- third transition state in the aqueous cleavage of the Si-Si bond of Si(SiH3)2(OH)-SiH3 (a cluster model of silicon) by OH⁻, 1 further explicit water, etchant at 1 mol/L, associative path; at this point: H transfer: B3LYP-D4/C-PCM silicon–silicon separation along the bond to the leaving group 3.947 angstrom, imaginary frequency magnitude 1202 cm⁻¹
- second transition state in the aqueous cleavage of the Si-Si bond of Si(SiH3)2F-SiH3 (a cluster model of silicon) by HF, 3 further explicit waters, etchant at 1 mol/L, associative path; at this point: Si-Si breaks and H transfer: B3LYP-D4/C-PCM (remark: the vibrations don't confirm a saddle) silicon–silicon separation along the bond to the leaving group 3.269 angstrom, imaginary frequency magnitude 24 cm⁻¹
- intermediate in the aqueous cleavage of the Si-Si bond of Si(SiH3)F2-SiH3 (a cluster model of silicon) by HCl, 3 further explicit waters, etchant at 1 mol/L, its parts already together, associative path; at this point: adduct: B3LYP-D4/C-PCM silicon–silicon separation along the bond to the leaving group 2.345 angstrom, Si-Cl bond length (entering group) 2.751 angstrom, angle between the newly formed bond and the leaving-group bond 79 degrees
- the intermediate in the aqueous cleavage of the Si-Si bond of SiH2(OH)-Si(SiH3)(GeH3)2 (a cluster model of SiGe) by water, 3 further explicit waters, in pure water, direct path with no adduct; at this point: with the bond broken and a new group on the center: B3LYP-D4/C-PCM silicon–silicon separation along the bond to the leaving group 4.816 angstrom
- the third intermediate in the aqueous cleavage of the Si-Si bond of Si(OH)F2-SiH3 (a cluster model of silicon) by HF2⁻, 3 further explicit waters, etchant at 1 mol/L, associative path; at this point: with the bond broken and a new group on the center: B3LYP-D4/C-PCM silicon–silicon separation along the bond to the leaving group 6.308 angstrom
- first intermediate in the aqueous cleavage of the Si-Si bond of Si(GeH3)2(OH)-SiH3 (a cluster model of SiGe) by F⁻, 3 further explicit waters, etchant at 1 mol/L, associative path; at this point: adduct: B3LYP-D4/C-PCM silicon–silicon separation along the bond to the leaving group 2.350 angstrom, Si-F bond length (entering group) 1.805 angstrom, angle between the newly formed bond and the leaving-group bond 92 degrees
- first intermediate in the aqueous cleavage of the Si-Si bond of Si(SiH3)(OH)2-SiH3 (a cluster model of silicon) by OH⁻ with N(CH3)4⁺, 3 further explicit waters, etchant at 1 mol/L, its parts already together, associative path; at this point: adduct: B3LYP-D4/C-PCM silicon–silicon separation along the bond to the leaving group 2.366 angstrom
- vapor-phase oxidative addition (OA) step Pt(CH2CHCH2)2 + Si2H6 → Pt(CH2CHCH2)2(SiH3)2: ωB97X-D3(BJ) internuclear distance R(Si–Si) of the broken bond in the product structure 3.04 angstrom, residual Mayer bond order of the cleaved Si-Si bond in the product 0.19, r_Pt–Si (new bond, product geometry) 2.34 angstrom, Mayer bond order (MBO) of the newly formed Pt–Si bond in the product 0.82, q_Hirshfeld(Pt) in the product 0.32 e
- the third transition state in the aqueous cleavage of the Si-Si bond of Si(SiH3)2F-SiH3 (a cluster model of silicon) by F⁻, 3 further explicit waters, etchant at 1 mol/L, associative path; at this point: Si-O forms and H transfer: B3LYP-D4/C-PCM silicon–silicon separation along the bond to the leaving group 4.384 angstrom, imaginary frequency magnitude 238 cm⁻¹, length of the forming Si–O bond 2.141 angstrom, angle between the forming bond and the leaving-group bond 41 degrees
- second transition state in the aqueous oxidation of the Si-Si bond of Si(SiH3)(OH)F-SiH3 (a cluster model of silicon) by peracetic acid, 3 further explicit waters, etchant at 1 mol/L, multistep oxidation; at this point: Si-O forms, Si-Si breaks and O-O breaks: B3LYP-D4/C-PCM silicon–silicon separation along the bond to the leaving group 2.434 angstrom, imaginary frequency magnitude 410 cm⁻¹
- third transition state in the aqueous cleavage of the Si-Si bond of SiH2(OH)-Si(SiH3)2GeH3 (a cluster model of SiGe) by OH⁻, 3 further explicit waters, etchant at 1 mol/L, associative path; at this point: H transfer: B3LYP-D4/C-PCM silicon–silicon separation along the bond to the leaving group 4.070 angstrom, imaginary frequency magnitude 1595 cm⁻¹
- third transition state in the aqueous cleavage of the Si-Si bond of Si(GeH3)2(OH)-SiH3 (a cluster model of SiGe) by HF2⁻, 3 further explicit waters, etchant at 1 mol/L, associative path; at this point: H transfer: B3LYP-D4/C-PCM (remark: the vibrations don't confirm a saddle) silicon–silicon separation along the bond to the leaving group 4.325 angstrom
- second transition state in the aqueous oxidation of the Si-Si bond of Si(OH)-Si at a corner of a ten-atom cage cut from silicon and capped with H, as on a (111) face (a cluster model of silicon) by peracetic acid, 3 further explicit waters, etchant at 1 mol/L, multistep oxidation; at this point: Si-O forms, Si-Si breaks and O-O breaks: B3LYP-D4/C-PCM silicon–silicon separation along the bond to the leaving group 2.433 angstrom, imaginary frequency magnitude 390 cm⁻¹
- gaseous Si2H3⁺, singlet, cation of: disilenyl radical: ωB97X-D3(BJ) Si–Si interatomic distance 2.265 angstrom, minimum bond length d_min(Si–H) 1.477 angstrom
- first intermediate in the aqueous cleavage of the Si-Si bond of SiH2(OH)-SiH3 (a cluster model of silicon) by F⁻, 3 further explicit waters, etchant at 1 mol/L, associative path; at this point: adduct: B3LYP-D4/C-PCM silicon–silicon separation along the bond to the leaving group 2.361 angstrom, Si-F bond length (entering group) 1.885 angstrom, angle between the newly formed bond and the leaving-group bond 85 degrees
- the second intermediate in the aqueous cleavage of the Si-Si bond of Si(OH)2F-SiH3 (a cluster model of silicon) by F⁻, 3 further explicit waters, etchant at 1 mol/L, associative path; at this point: with the bond broken and a new group on the center: B3LYP-D4/C-PCM silicon–silicon separation along the bond to the leaving group 4.267 angstrom
- transition state in the aqueous cleavage of the Si-Si bond of SiH(SiH3)2-SiH3 (a cluster model of silicon) by HCl, 3 further explicit waters, etchant at 1 mol/L, its parts already together, direct path with no adduct; at this point: Si-Cl forms, Si-Si breaks and H transfer: B3LYP-D4/C-PCM silicon–silicon separation along the bond to the leaving group 3.167 angstrom, imaginary frequency magnitude 266 cm⁻¹, length of the forming Si–Cl bond 2.202 angstrom, angle between the forming bond and the leaving-group bond 163 degrees
- second transition state in the aqueous oxidation of the Si-Si bond of SiH2(OH)-Si(OH)3 (a cluster model of silicon) by H2O2, 3 further explicit waters, etchant at 1 mol/L, multistep oxidation; at this point: Si-O forms, Si-Si breaks, O-O breaks and H transfer: B3LYP-D4/C-PCM silicon–silicon separation along the bond to the leaving group 2.432 angstrom, imaginary frequency magnitude 200 cm⁻¹
- second intermediate in the aqueous cleavage of the Si-Si bond of Si(SiH3)F2-SiH3 (a cluster model of silicon) by HF, 6 further explicit waters, etchant at 1 mol/L, associative path; at this point: with the bond broken and a new group on the center: B3LYP-D4/C-PCM silicon–silicon separation along the bond to the leaving group 3.704 angstrom
- second intermediate in the aqueous cleavage of the Si-Si bond of Si(SiH3)(PH2)(OH)-SiH3 (a cluster model of silicon with phosphorus) by F⁻, 3 further explicit waters, etchant at 1 mol/L, associative path; at this point: with the bond broken and a new group on the center: B3LYP-D4/C-PCM silicon–silicon separation along the bond to the leaving group 4.144 angstrom, Si-F bond length (entering group) 1.641 angstrom, angle between the newly formed bond and the leaving-group bond 115 degrees
- first intermediate in the aqueous cleavage of the Si-Si bond of SiF3-SiH3 (a cluster model of silicon) by F⁻, 3 further explicit waters, etchant at 1 mol/L, associative path; at this point: adduct: B3LYP-D4/C-PCM silicon–silicon separation along the bond to the leaving group 2.346 angstrom
- second intermediate in the aqueous cleavage of the Si-Si bond of Si(SiH3)F2-SiH3 (a cluster model of silicon) by water (helped by HF), 3 further explicit waters, etchant at 1 mol/L, associative path; at this point: with the bond broken and a new group on the center: B3LYP-D4/C-PCM silicon–silicon separation along the bond to the leaving group 4.185 angstrom, Si-O bond length (entering group) 1.619 angstrom, angle between the newly formed bond and the leaving-group bond 44 degrees
- fourth transition state in the aqueous cleavage of the Si-Si bond of Si(OH)F2-SiH3 (a cluster model of silicon) by HF2⁻, 3 further explicit waters, etchant at 1 mol/L, associative path; at this point: H transfer: B3LYP-D4/C-PCM silicon–silicon separation along the bond to the leaving group 6.466 angstrom, imaginary frequency magnitude 462 cm⁻¹
- intermediate in the aqueous oxidation of the Si-Si bond of SiH2-SiH2 in the ring SiH2(SiH2)3 (a cluster model of amorphous silicon) by peracetic acid, 3 further explicit waters, etchant at 1 mol/L, multistep oxidation; at this point: with the bond whole: B3LYP-D4/C-PCM silicon–silicon separation along the bond to the leaving group 2.392 angstrom
- first intermediate in the aqueous oxidation of the Si-Si bond of Si(OSiH3)(SiH3)2-SiH3 (a cluster model of silicon under its native oxide) by HO2⁻, 3 further explicit waters, etchant at 1 mol/L, multistep oxidation; at this point: with the bond whole: B3LYP-D4/C-PCM silicon–silicon separation along the bond to the leaving group 2.344 angstrom
- intermediate in the aqueous oxidation of the Si-Si bond of SiH2(OH)-SiH2BH3⁻ (a cluster model of boron-doped silicon) by H2O2, 3 further explicit waters, etchant at 1 mol/L, multistep oxidation; at this point: adduct: B3LYP-D4/C-PCM silicon–silicon separation along the bond to the leaving group 2.367 angstrom
- second transition state in the aqueous oxidation of the Si-Si bond of SiH(SiH3)2-SiH3 (a cluster model of silicon) by H2O2 with F⁻, 3 further explicit waters, etchant at 1 mol/L, its parts already together, multistep oxidation; at this point: Si-O forms, Si-Si breaks, O-O breaks and H transfer: B3LYP-D4/C-PCM silicon–silicon separation along the bond to the leaving group 2.488 angstrom, imaginary frequency magnitude 526 cm⁻¹, length of the forming Si–O bond 2.534 angstrom, angle between the forming bond and the leaving-group bond 42 degrees
- first transition state in the aqueous cleavage of the Si-Si bond of SiH-Si under the dimer of a nine-atom cage cut from Si(100) and capped with H (a cluster model of silicon) by HF2⁻, 3 further explicit waters, etchant at 1 mol/L, direct path with no adduct; at this point: Si-F forms and Si-Si breaks: B3LYP-D4/C-PCM silicon–silicon separation along the bond to the leaving group 3.436 angstrom, imaginary frequency magnitude 38 cm⁻¹, length of the forming Si–F bond 1.667 angstrom, angle between the forming bond and the leaving-group bond 74 degrees
- second transition state in the aqueous cleavage of the Si-Si bond of Si(SiH3)2F-SiH3 (a cluster model of silicon) by water, 3 further explicit waters, in pure water, associative path; at this point: Si-Si breaks and 2 H transfers: B3LYP-D4/C-PCM silicon–silicon separation along the bond to the leaving group 3.741 angstrom, imaginary frequency magnitude 46 cm⁻¹
- second transition state in the aqueous cleavage of the Si-Si bond of SiH2(OH)-SiH2OH (a cluster model of silicon) by F⁻, 3 further explicit waters, etchant at 1 mol/L, associative path; at this point: Si-Si breaks: B3LYP-D4/C-PCM silicon–silicon separation along the bond to the leaving group 3.082 angstrom, imaginary frequency magnitude 98 cm⁻¹
- SiH2Cl2 + SiH4 → SiH3SiHCl2 + H2 (silylation, gas phase): ωB97X-D3(BJ) Si-Si distance (new bond in the first product) 2.32 Å, Si-Si Mayer bond order (new bond in the first product) 0.93, Hirshfeld partial charge on Si at the reaction center of the first product 0.26 e, r(H-H) for the newly formed bond in product 2 0.76 angstrom, Mayer bond index for the second product's new H-H bond 1.00
- the second transition state in the aqueous cleavage of the Si-Si bond of Si(OH)-Si across the dimer of a nine-atom cage cut from Si(100) and capped with H (a cluster model of silicon) by F⁻, 3 further explicit waters, etchant at 1 mol/L, associative path; at this point: Si-Si breaks: B3LYP-D4/C-PCM silicon–silicon separation along the bond to the leaving group 3.303 angstrom, imaginary frequency magnitude 45 cm⁻¹